First-principles data

## baddeleyite-type HfO2, indium substitutional on hafnium, spin magnetic moments of 2 and 1 μB in charge states +1 and 0, respectively
HISS results
remark: the same atoms are lower as another defect; such values missed their lab check
effective vibrational energy ħΩ of the charge +1 state along the +1/0 configuration coordinate: 27 meV
relaxation energy in charge state 0, from the equilibrium geometry of charge state +1: 1.37 eV
S (q = 0, from the q = +1 geometry): 41
effective vibrational energy ħΩ of the charge 0 state along the +1/0 configuration coordinate: 29 meV
emission bandwidth at 0 K for electron capture by a center of charge +1: 0.53 eV